Calculated properties

rev-vdW-DF2 predicts that Hf adatom on free-standing monolayer 2H-MoS₂ (remark: the same atoms are lower as another defect; not checked against measurements) has an E_f (q = 0) vs. hcp Hf of 3.57 eV. r2SCAN+rVV10 gives Pt_W point defect in suspended monolayer 2H-WSe₂ (remark: not checked against measurements) a ΔE_f(q = 0) with μ_Pt from fcc Pt and μ_W from bcc W of 3.56 eV. r2SCAN+rVV10 gives Si_Se point defect in suspended monolayer 2H-MoSe₂ (remark: not checked against measurements) a formation energy when neutral (from diamond-structure Si and solid Se) of 2.92 eV. rev-vdW-DF2 predicts that Br_S point defect in suspended monolayer 2H-WS₂ (remark: not checked against measurements) has a neutral formation energy referenced to solid Br and α-S of 2.25 eV. hybrid DFT (HSE06) gives Al_BV_N in an unsupported honeycomb BN monolayer (h-BN) (remark: a lower bound, as the guest's own compounds aren't counted; not checked against measurements) a formation energy at q = 0 under boron-rich conditions with face-centered cubic aluminum as the Al source of 4.91 eV and a formation energy at q = 0 under nitrogen-rich conditions with face-centered cubic aluminum as the Al source of 4.91 eV. hybrid DFT (HSE06) gives Si_Te point defect in suspended monolayer 2H-MoTe₂ (remark: a lower bound, as the guest's own compounds aren't counted; not checked against measurements) a formation energy of the neutral defect under Mo-rich conditions, with μ_Si referenced to diamond-structure Si of 1.07 eV and a formation energy of the neutral defect under Te-rich conditions, with μ_Si referenced to diamond-structure Si of 1.57 eV. hybrid DFT (HSE06) predicts that OH-substituted 1T-PtSe₂ single layer, OH on the Se sublattice, free-standing (remark: a hybrid suits the metal reservoir poorly; not checked against measurements) has a formation energy when neutral (from O2 gas, H2 gas and solid Se) of -0.22 eV. rev-vdW-DF2 gives C_Se in free-standing monolayer InSe (remark: a lower bound, as the guest's own compounds aren't counted; not checked against measurements) a formation energy for q = 0, In-rich, with μ_C set by graphite of 3.76 eV and a formation energy for q = 0, Se-rich, with μ_C set by graphite of 4.65 eV.